PBEsol predicts that hexagonal Ce₃CoAlS₇ (No. 173) has an a of 9.482 Å and a lattice parameter c of 6.193 Å.
PBEsol predicts that the tetragonal Y₄InSe₃ (100) surface (No. 139) (film thickness 11.6 Å) (remark: doubtful) has a density of states within about 0.2 eV of the Fermi energy of 0.317 states/eV per atom.
HSE06 gives a neutral Se-on-S antisite (next to 6 Cd) in Cd2SnS2Se (P3m1) (24-atom cell, from the pure elements) (remark: doubtful: it includes the strain energy of another functional's geometry) a defect formation enthalpy ΔH_f of -0.02 eV.
PBEsol gives the point defect Cd(Hg) in tetragonal AgCuHgGeTe₄ (No. 82) (1/5 substitution) a ΔE_sub of -0.38 eV.